CuPdAs (space group P4/nmm), on the lattice of RhPdAs | HSE06 | theoretical band gap: 0.00 eV
CsKF2 (space group R-3m) | RPA@r²SCAN | E_form: -2.87 eV/atom
IrPS (space group P213, #198) | PET-OMat-S+D3(BJ) (machine-learned potential) | V/N: 14.9 Å³ per atom
LuAgSn (space group P63mc) | r²SCAN | basal-plane ρ_e-ph at 300 K: 20.23 μΩ-cm | phonon-limited resistivity along the c axis at 300 K: 59.40 μΩ-cm | dimensionless electron–phonon coupling λ_el-ph: 0.102 | electron mean free path λ (300 K): 25.52 nm
Zr4CB3 (space group P2/m, #10) | MACE-MPA-0 (machine-learned potential) | E_form: -0.47 eV/atom
AgMnO2 (space group C2/m, #12), +2% equibiaxial strain in (100) | PET-OMat-S (machine-learned potential) (remark: not the ground state) | lowest q = 0 optical phonon frequency ν_opt (minus sign if imaginary): 90.47 1/cm
GaAlAs2 (space group Cm) | HSE06 | V/N: 22.9 Å³ per atom
LiTa3O8 (space group Cm, #8) | PBEsol (remark: doubtful) | m_h* (harmonic average over directions): 3.778 m_0
Zn2GeSiSb4 (space group I-42m, #121) | PBEsol (remark: metallic, and in good metals electrons carry most of the heat; the lattice part leaves out scattering by electrons, so may be too high) | lowest q = 0 optical phonon frequency ν_opt (minus sign if imaginary): 48.72 1/cm | mean κ_lat (T = 300 K): 15.03 W m⁻¹ K⁻¹ | phonon thermal conductivity perpendicular to the c-axis at 300 K: 16.07 W m⁻¹ K⁻¹ | κ_ph ∥ c at 300 K: 12.95 W m⁻¹ K⁻¹ | lattice thermal conductivity (κ_xx + κ_yy + κ_zz)/3 at 300 K with one isotope per element: 15.48 W m⁻¹ K⁻¹
Na2CdSTe (space group P3m1), +3.38% shear strain between [1-100] and [0001] | r²SCAN (remark: without LO-TO splitting) | highest Γ-point phonon frequency: 254 1/cm
TaRhNiMn (space group I-4m2, #119) | r²SCAN | electronic density of states near the Fermi level (within about 0.4 eV): 0.658 states/eV per atom | largest local spin magnetic moment μ_spin: 3.772 μ_B
Rb2MgI3Cl (space group Immm, #71) | DD-r²SCANH | theoretical smallest valence-to-conduction band gap at the same k-point: 5.869 eV
fluorite-type BaBr2 (space group Fm-3m) | PBEsol | E_form: -2.40 eV/atom [lab value: BaBr2 (orthorhombic, Pnma): formation enthalpy = -757.7 kJ/mol, or -2.618 eV/atom (298 K)]
La3Zn2Ga (space group P4/mmm, #123), +1.5% equibiaxial strain in (100) | BLYP | V/N: 28.8 Å³ per atom
Y2In2GaN5 (space group R-3m, #166) | r²SCAN+rVV10 | E_form: -0.82 eV/atom
In3GaSeS3 (space group Pm, #6), -1% equibiaxial strain in (001) | PBEsol (remark: doubtful: it relaxed to a cell whose proportions differ from the given one's by over 8%) | elastic strain energy: 0.917 meV atom⁻¹ | avg. in-plane stress (+ = tension): -0.662 GPa